At the HSE06 on r²SCAN+rVV10 geometries level, HfO2 in the monoclinic P21/c structure with 1.56% O-site vacancies, uncompensated (epitaxially matched to polar-phase (111) at -2% in-plane biaxial strain, oriented to minimize its own energy, Hf32O63 cell) (remark: not checked against measurements; the monoclinic phase is strongly distorted) shows a calculated band gap (counting any defect levels) of 2.86 eV.
At the HSE06 on r²SCAN+rVV10 geometries level, (Ca, Ti)-codoped w-AlN with Ca on 8.33% and Ti on 8.33% of cation sites ((0001) film, biaxial strain ε = -3%, one quasi-random cation arrangement in an Al40Ca4Ti4N48 cell) (remark: this method missed its lab check) shows a calculated band gap (counting any defect levels) of 2.91 eV.